Simulation summary

crystal & method & remark & log10 of the rate constant for desorption in s⁻¹ at 200 °C & log10 of the rate constant for desorption in s⁻¹ at 300 °C & log10 of the rate constant for desorption in s⁻¹ at 400 °C \\
\hline
Al(CH3)ClI adsorbed on Al/Cu-terminated η2-CuAl(001) (axes b < c < a) & detailed balance with unit sticking on RPBE//rev-vdW-DF2 & the same calculation in rev-vdW-DF2 missed its lab check on binding energies & 5.0 & 7.2 & 8.7 \\